| Crystal | Space group | Case | Functional | Remark | Result |
|---|---|---|---|---|---|
| zinc-blende Al0.67Sc0.33N doped with 18.8% Zn on the cation sublattice and compensated by 6.25% vacancies on the N sublattice | - | stress-free, Al23Sc16Zn9N45 SQS supercell, one configuration | HSE06 on r2SCAN+rVV10 geometries | not checked against measurements | ΔE relative to wurtzite 128.9 meV per formula unit |
| gaseous BFBr2⁺ | - | doublet, cation of: dibromofluoroborane | ωB97X-D3(BJ) | - | zero point energy (ZPE) 0.215 eV |
| the gas-phase ion-pair formation e⁻ + Ta(O)Me2 → TaMe2⁺ + O⁻ + e⁻ | - | - | ωB97M-V//ωB97X-D3(BJ) | not checked against measurements | thermodynamic threshold (T = 0 K) 13.31 eV |
| InGaZnO4 | P2/m | point defect Pt_Ga, no cation disorder, lowest-energy defect geometry at each charge | DD-r2SCAN | the supercell may bias an open shell's anisotropy; not checked against measurements | strain derivative of the formation energy in charge state 0 under tensile biaxial strain in the (001) plane -109 meV/%; strain derivative of the defect formation energy under uniaxial tension along [100], charge state 0 35 meV/% |
| ZrCl4 on unpassivated, bare Cu(100) | - | molecular adsorbate, areal density 0.99 nm⁻² | r2SCAN+rVV10 | - | shortest bond from adsorbate Zr to surface Cu 2.42 Å; shortest bond from adsorbate Cl to surface Cu 2.39 Å; largest change in zirconium-chlorine bond length on adsorption 0.162 Å |
| CH3NC adsorbed on the Co (0001) facet | - | - | rev-vdW-DF2 | this method missed its lab check | ΔEf (vs. CH4(g), NH3(g), H2(g)) 2.37 eV |
| the gas-phase dissociative ionization e⁻ + TaCl3(NH2) → TaCl3⁺ + NH2 + 2 e⁻ | - | - | ωB97M-V//ωB97X-D3(BJ) | not checked against measurements | thermodynamic threshold (T = 0 K) 11.70 eV |
| elementary step *SiOC(CH3)(CHC(CH3)(O)) → *acac + *Si over Ru(10-15) | - | acac: acetylacetonate | harmonic transition-state theory on optB88-vdW//rev-vdW-DF2 | the same calculation in rev-vdW-DF2 missed its lab check on barriers | base-10 logarithm of the forward reaction rate constant in s⁻¹ at 200 °C 7.1; base-10 logarithm of the forward reaction rate constant in s⁻¹ at 300 °C 8.2; base-10 logarithm of the forward reaction rate constant in s⁻¹ at 400 °C 9.0; log10(k_rev/s⁻¹) at 300 °C, per site at unit coverages 5.4 |
| 2H-WS2 | - | point defect K_W | r2SCAN+rVV10 with HSE06 band edges | not converged with the cell's size; a charge may not be stable; a lower state may be missing | trap level Et − Ev (-3/-2) 1.52 eV; trap depth Ec − Et (-3/-2) 0.06 eV |
| process CI3(g) + e⁻ → CI2(g) + I⁺(g) + 2e⁻ | - | - | r2SCAN-D4//ωB97X-D3(BJ) | not checked against measurements | thermodynamic threshold (T = 0 K) 12.34 eV |
| sulfur substituted for titanium at the (101) twin boundary in C54-structured TiSi2 | - | substituting on the most compressed Ti site, one solute atom per 0.80 nm², with a the shortest axis and c the longest | r²SCAN | not checked against measurements | impurity segregation energy with respect to a substitutional lattice site in bulk TiSi2 (negative if bound) 0.52 eV |
| bare W(110) slab | - | tetrakis(dimethylamido)molybdenum adsorbed on a full inhibitor layer of bis(dimethylamino)dimethylsilane (bound by SiMe2(NMe2)2 → SiC4H12N* + C2H6N*; 1.3 per nm²), less one molecule per cell,, in-plane cell area 1.48 nm² | r2SCAN+rVV10 | the inhibitors move aside, over an unknown barrier | shortest distance from the molecule's N to the surface's W 2.17 Å; shortest distance from the molecule's Mo to the surface's W 2.70 Å; vertical distance of the precursor's Mo above the undisturbed layer's highest heavy atom -1.3 Å; net molecular charge in the adsorbed state (Bader partitioning) -0.97 e |
| amorphous In-Ga-Zn oxide (In:Ga:Zn = 2:1:3) | - | In atom (with a share of the trapped electrons; neighbours O at 2.08, 2.17, 2.21 and 2.29 Å; nearest metal In at 2.82 Å; 2.67 Å from the defect) at interstitial H (charge -1; as a hydroxyl; nearest metals Zn at 2.4 Å, Ga at 2.5 Å, In at 2.7 Å, In at 2.7 Å and In at 2.7 Å) | HSE06 on r2SCAN geometries | such values missed their lab check, which had only other elements; a learned potential made the glass; metals trap two of the electrons, and in HSE06 such forms are almost never as stable as charge +1; includes a lasting rearrangement of the glass | nuclear quadrupole interaction constant C_Q(¹¹⁵In) -236 MHz; ηQ 0.87 |
| a-In-Zn-O (cation ratio In:Zn = 1:3) | - | O atom (bonded to 1 In and 3 Zn; 3.13 Å from the defect) at an O vacancy holding one H (charge +1; as H on metal; the missing O was bonded to 1 In and 3 Zn; nearest metals Zn at 1.9 Å, Zn at 2.0 Å, In at 2.3 Å, Zn at 2.4 Å and Zn at 3.1 Å) | r²SCAN | such values missed their lab check; a learned potential made the glass | ¹⁷O QCC (C_Q) -1.27 MHz; ηQ 0.15 |
| a-HfO2 slab with 6.7 surface OH per nm² | - | reaction Hf(NMe2)4 → HfC8H24N4(H)* (in which the surface's O-H bond parts, with what it took from the surface in brackets; Hf(NMe2)4 = tetrakis(dimethylamido)hafnium) at a full inhibitor layer of 1,3-dimethylimidazol-2-ylidene (bound by IMe + H* → C5H9N2*; 0.8 per nm²), at a gas pressure of 10 Pa, in a 1.19 nm² simulation cell | transition-state theory on HSE06-D3(BJ)//r2SCAN+rVV10 | not checked against measurements; crowded by its periodic images; one patch of a glass that a learned potential made; other bonds change too; the product can fall back, so it assumes a further step that takes 1 s; with estimated vibrations | log10(net TOF / s⁻¹) at 150 °C, without competing reactions 3.9; log10(net TOF / s⁻¹) at 250 °C, without competing reactions 1.4; log10(net TOF / s⁻¹) at 350 °C, without competing reactions -2.1 |
| gaseous B(NMe2)2 | - | name: bis(dimethylamido)boron | binary-encounter-Bethe (BEB) theory on Hartree-Fock orbitals with an ωB97M-V threshold | not checked against measurements | peak value of the total electron ionisation cross-section Q_ion 17.3 Å²; electron impact energy at maximum σ_ion 76 eV |
| ZrO2 in the antipolar Pbca structure, dual-substituted on the cation sublattice with 3.12% Y and 3.12% Nb | - | stress-free, Zr30YNbO64 SQS supercell, one configuration | r²SCAN | not checked against measurements | pseudocubic short-axis length 5.049 Å; middle pseudocubic lattice parameter 5.102 Å; largest pseudocubic lattice parameter 5.271 Å |
| the reaction Ta(NH3)I3* → TaI3* + NH3* on N-terminated ε-TaN(10-11) | - | - | harmonic transition-state theory on RPBE//rev-vdW-DF2 | only an estimate, as no saddle converged | base-10 logarithm of the forward reaction rate constant in s⁻¹ at 200 °C 8.6; base-10 logarithm of the forward reaction rate constant in s⁻¹ at 300 °C 9.6; base-10 logarithm of the forward reaction rate constant in s⁻¹ at 400 °C 10.3; log10(k_rev/s⁻¹) at 300 °C, per site at unit coverages 2.9 |
| gas-phase dissociative electron attachment e⁻ + IrCp(N2) → Ir(N2) + Cp⁻ | - | - | ωB97M-V//ωB97X-D3(BJ) | not checked against measurements | thermodynamic threshold (T = 0 K) 1.68 eV |
| H_i in a-In-Ga-Zn-O (In:Ga:Zn = 3:2:1) | - | - | HSE06 (relaxed in HSE06) | a learned potential made the glass; not checked against measurements; the RPA puts such levels lower in energy; some of its traps are shallow in r2SCAN, and may ionise in a larger cell | site-to-site standard deviation of the +1/-1 thermodynamic transition level 0.22 eV; spread (1σ) of the +1/-1 defect transition level over sites, once any downhill hop has occurred in each charge state 0.20 eV |
| K + Te system (two neutral atoms in free space) | - | lowest state found, E(AB) − E(A) − E(B) | scalar-relativistic PBE0 | not checked against measurements | interaction energy at a separation of 1.2 Å 84.02 eV; interaction energy at a separation of 1.3 Å 57.47 eV; interaction energy at a separation of 1.4 Å 39.30 eV; interaction energy at a separation of 1.5 Å 27.08 eV; interaction energy at a separation of 1.6 Å 18.83 eV; interaction energy at a separation of 1.8 Å 9.022 eV |
| amorphous Ga-Zn oxide (Ga:Zn = 1:2) | - | Ga atom (neighbours O at 1.81, 1.85, 1.86 and 1.87 Å; nearest metal Zn at 2.75 Å; 4.11 Å from the defect) at an O vacancy (charge +1; the missing O was bonded to 1 Ga and 3 Zn; nearest metals Ga at 1.6 Å, Zn at 2.0 Å, Zn at 2.2 Å, Zn at 2.3 Å and Zn at 3.2 Å) | HSE06 on r2SCAN geometries | not checked against measurements; a learned potential made the glass; this method's Ga and In couplings were 30 to 70% too small in two measured radicals; the isotropic part lacks core polarization; this form is never the stable one in HSE06 | Fermi contact term of the ⁶⁹Ga nucleus 42.8 MHz; principal value of A(⁶⁹Ga) with the smallest magnitude 40.7 MHz; principal ⁶⁹Ga hyperfine coupling constant of intermediate magnitude 40.8 MHz; largest-magnitude principal value of the ⁶⁹Ga hyperfine tensor 46.8 MHz |
| Al3Zr | Pm-3m | interstitial Al, Al-Al dumbbell on Al's site, oriented about ⟨001⟩ | r2SCAN + dilute-defect thermodynamics | not checked against measurements | Arrhenius formation energy at 300 °C at exact stoichiometry 3.38 eV; apparent defect formation energy at 300 °C, 0.2 at.% excess Al 3.16 eV; apparent defect formation energy at 300 °C, 0.2 at.% excess Zr 3.65 eV |
| bcc Mo(110)/O (14.2 atoms/nm²)/bcc Mo(110) interface | - | from bottom to top, no twist between close-packed directions | PBEsol + Landauer transport | the same calculation in r2SCAN missed its lab check on sharp joins of pure metals; an idealized interface | specific resistance 3.44 fΩ m²; ⟨R⟩, average electron reflection probability 80.4 %; area-normalised Landauer conductance, G/A 0.2336 ×10¹⁵ S/m² |